DFT results

Formula, Symmetry, Case, Theory, Remark, Result
ZrPd2Au(100) slab, I4/mmm, 8.1 Å film, r²SCAN, -, density of states within about 0.2 eV of the Fermi level 0.807 states/eV per atom
Zr2TiSi2(100) slab, P4/mbm, 6.8 Å film, HISS, -, density of states within about 0.2 eV of the Fermi level 0.861 states/eV per atom
Ta4W5(10-10) slab, P-3m1, 7.8 Å film, r²SCAN, -, density of states within about 0.2 eV of the Fermi level 0.921 states/eV per atom
Nb2CuC MAX phase(11-20) slab, -, 6.2 Å film, r²SCAN, -, density of states within about 0.2 eV of the Fermi level 0.736 states/eV per atom
ZrAuCu, -, "(100) film, about 8 Å thick, with Ti for the outermost Au", r²SCAN, -, density of states within about 0.2 eV of the Fermi level 0.533 states/eV per atom; spin polarisation near the Fermi level 37.48 %; largest spin moment on one atom 1.638 μB
MgRh2Si(001) slab, Cmcm, 14.0 Å film, r²SCAN, -, density of states within about 0.2 eV of the Fermi level 0.453 states/eV per atom
CuAlGe(110) slab, F-43m, 8.1 Å film, r2SCAN+D3(BJ)-ATM+SOC, -, density of states within about 0.2 eV of the Fermi level 0.250 states/eV per atom
Ti3Fe4Ga(110) slab, P4/mmm, 6.2 Å film, SOGGA, doubtful, density of states within about 0.2 eV of the Fermi level 1.066 states/eV per atom; spin polarisation near the Fermi level -59.03 %; largest spin moment on one atom 1.520 μB
Co2Pd2Ni(11-20) slab, R3m, 3.9 Å film, HSE12s, "doubtful: the run may have ended in a false, metastable or unconverged electronic or spin state", density of states within about 0.2 eV of the Fermi level 0.225 states/eV per atom; spin polarisation near the Fermi level 31.79 %; largest spin moment on one atom 2.340 μB
Zr2N, P-3m1, -, GGA-PBEsol, -, density of states within about 0.2 eV of the Fermi level 1.011 states/eV per atom; mean Fermi velocity 2.576 10⁵ m/s
Cr2Rh3, I4/mmm, -, HSE, -, density of states within about 0.2 eV of the Fermi level 0.621 states/eV per atom
CaAuBi2, P4/nmm, -, r2SCAN+SOC, -, density of states within about 0.2 eV of the Fermi level 0.487 states/eV per atom
V2RhPt3, Pmm2, "(110) surface, 4.4 Å film", HISS, -, density of states within about 0.2 eV of the Fermi level 0.386 states/eV per atom
Y5AuTe4, -, "(001) film, about 9 Å thick (on the ordered crystal's own axes), with Sc for the outermost Y", HSE, -, density of states within about 0.2 eV of the Fermi level 0.482 states/eV per atom
ScMoB2(010) slab, Amm2, 9.7 Å film, HSE, -, density of states within about 0.2 eV of the Fermi level 0.455 states/eV per atom
WCrB, Immm, -, HISS, -, density of states within about 0.2 eV of the Fermi level 0.369 states/eV per atom